## Ta8Nb3W2 in P-1, (103) surface plane
DFT (r2SCAN) results
surface energy σ: 2.64 J/m2

## Zr4CN3 in R-3m, dilute Cd solute
DFT (r2SCAN) results
solution enthalpy ΔH_sol of cadmium: 2.29 eV
solution enthalpy ΔH_sol of Cd at the solid solubility limit: 2.29 eV
change in crystal volume on incorporating a single cadmium impurity: 2.4 Å3

## LiLaBi2 in P4/nmm, (112) surface plane
DFT (r2SCAN) results
work function: 4.05 eV

## TbNiSi2 in Cmcm
DFT (r2SCAN) results
average formation energy E_f for a vacancy set: 1.87 eV

## Ti2GeN in P63/mmc, (10-10) surface plane
DFT (r2SCAN) results
remark: on (10−10), next to Ti
r2SCAN H2* dissociation barrier: 0.80 eV
dissociative adsorption barrier of gas-phase H2 (r2SCAN): 0.59 eV
r2SCAN dissociative adsorption energy of H2 (adjacent fragments): 0.24 eV
r2SCAN saddle-point energy for H2 dissociation: 0.59 eV

## Bi3FeO6 in Cmc21
r2SCAN+U results
density: 8.38 g/cm³
decomposition energy ΔEd (compound minus competing phases): 70 meV atom⁻¹

## ordered CuIn0.5Al0.5Te2 in I-4
r2SCAN+rVV10 results
static dielectric constant for point-charge screening: 11.7

## Tc3FeAl4 in Pmma
DFT (r2SCAN) results
density: 6.82 g/cm³
decomposition energy ΔEd (compound minus competing phases): 129 meV atom⁻¹
E_coh: 5.05 eV atom⁻¹
density of states at the Fermi level: 0.56 per eV per atom